monoclinic hafnium(IV) oxide, Al–Cu complex (Al_Hf–Cu_i), charge +1, spin 1/2, about C1 symmetry, nucleus: Hf with 7 O at 2.04 to 2.22 Å, 3.88 Å from the atom with the most spin / PBEsol on HSE06 geometries (remark: hardly checked against measurements for such a metal; the isotropic part lacks core polarization) / ¹⁷⁷Hf isotropic hyperfine parameter a_iso 2.82 MHz / ¹⁷⁷Hf anisotropic hyperfine parameter b (A∥ = a + 2b) 0.95 MHz
cubic W (wolfram) in Im-3m, W-site Mg at an edge dislocation with b ∥ ⟨100⟩, Burgers vector ⟨100⟩, line along ⟨011⟩, glide plane (011), one defect per 8.9 Å of line / PBEsol / dNN(Mg) at the dislocation core 2.64 Å / net charge of Mg at the dislocation core from Löwdin population analysis 1.14 e / distance r from the core center, most stable site 1.4 Å / excess Voronoi volume of the lowest-energy site, evaluated in the undecorated dislocation core 24.5 %
m-zirconium(IV) oxide, Sn-on-Zr substitution (Sn_Zr), net spin 1 μB at charge +1 and 0 μB at charge 0 / HISS (remark: such values missed their lab check) / effective vibrational quantum ħΩ at charge +1 along the generalized coordinate Q between charge states +1 and 0 33 meV / reorganization energy in charge state 0, from the optimized geometry of charge state +1 1.42 eV / Huang-Rhys parameter for charge state 0, from the relaxed geometry of charge state +1 36 / effective vibrational quantum ħΩ at charge 0 along the generalized coordinate Q between charge states +1 and 0 35 meV / spectral width of the emission at T = 0 K (e⁻ capture, initial q = +1) 0.58 eV
the gas-phase ion-pair formation e⁻ + ScCl3(NMe3) → ScCl3⁻ + NMe3⁺ + e⁻ / PBE0-D3(BJ)//ωB97X-D3(BJ) (remark: not checked against measurements) / Eth (thermochemical, 0 K) 7.52 eV
amorphous phase of In-Ga-Zn-O with 1:1:4 cation stoichiometry, O atom (bonded to 4 Zn; 3.94 Å from the defect) at interstitial H (charge -1; as a hydroxyl; nearest metals Zn at 2.3 Å, Zn at 2.7 Å, Zn at 2.7 Å, Ga at 2.8 Å and In at 2.8 Å) / LAK on r²SCAN geometries (remark: such values missed their lab check; a learned potential made the glass; metals trap two of the electrons, and in HSE06 such forms are almost never as stable as charge +1; includes a lasting rearrangement of the glass) / electric quadrupole coupling constant C_Q of the O-17 nucleus -1.04 MHz
AlN(0001) surface with three F atoms per four surface Al atoms, C atom (bonded to 3 H and Al) of intact adsorbed AlMe3, coverage 1.00 per nm² / HSE06 ΔSCF on r²SCAN+rVV10 geometries (remark: not checked against measurements; the slab has an unscreened polarization field; a bond of the surface opens) / ΔBE(C 1s) vs. C bonded to 3 H and Al in AlMe3(g) -0.20 eV
Si dangling bond (backed by two Si and one Ge) with added SH near the interface of SiO2 on Si0.5Ge0.5(001) strained to Si, 0.8 Å into the Si0.5Ge0.5 from interface 2 / r2SCAN (remark: one site in one model; shallow levels aren't counted; a lower structure may be missing; its depth differs with its charge) / thermodynamically stable charge state for all Fermi levels in the Si0.5Ge0.5 gap 0.00 e
Lu2Ni2In in Cmmm, (110) top surface, current in that plane and perpendicular to [001], single crystal with fully diffuse surfaces, with the a axis shorter than b / r²SCAN + a Boltzmann size-effect model (remark: not checked against measurements; its bulk resistivity comes from a calculation that missed its lab check) / line resistivity at 295 K (5 nm CD, aspect ratio 1) 80.0 micro-ohm cm / line resistivity at 295 K (10 nm CD, aspect ratio 1) 56.2 micro-ohm cm / line resistivity at 295 K (20 nm CD, aspect ratio 1) 44.1 micro-ohm cm
reaction MoO2Cl2* + Si* → MoO2Cl* + SiCl* on Si-terminated Mo3Si(110) precovered with 11.8 O per nm², 1.35 nm² cell / harmonic transition-state theory on RPBE//rev-vdW-DF2 (remark: the surface itself rearranges; the layer rearranges into a higher form than its reference, and a lower one may exist; an adsorbed state may be short-lived; the layer has a lower arrangement that the search missed; the barrier may be too high, as the path starts above the reactants' lowest state) / log10(k_rev/s⁻¹) at 300 °C, per site at unit coverages -32.4
reaction Ru(CH3)Cp(CO)2* + O* → Ru(CH2)Cp(CO)2* + OH* on Ru(0001) precovered with 10.1 O per nm², 1.59 nm² cell / r²SCAN+rVV10//rev-vdW-DF2 (remark: the same calculation in rev-vdW-DF2 missed its lab check on clean surfaces' barriers; the barrier may be too high, as the path starts above the reactants' lowest state; the clean surface's cell may differ in width; it binds differently on the clean surface) / coverage-induced shift of the transition-state energy from its clean-surface value, both relative to the gas phase 3.14 eV
monoclinic diarsenic tritelluride, Ti-on-As substitution (Ti_As), on the 4i site with 6 Te neighbours at a mean 2.87 Å, with the pure elements as reservoirs / r²SCAN+rVV10 with HSE06 band edges (remark: not checked against measurements) / defect formation energy E^f for a mid-gap Fermi level -2.16 eV / most stable charge state with the Fermi level at midgap 1 e
Ga-doped tetragonal (P42/nmc) Hf0.25Zr0.75O2 with Ga on 6.25% of cation sites and compensating vacancies on 1.56% of O sites, stress-free, one quasi-random Zr23Hf7Ga2O63 cell / r²SCAN+rVV10 (remark: not checked against measurements) / mean high-frequency relative permittivity 4.95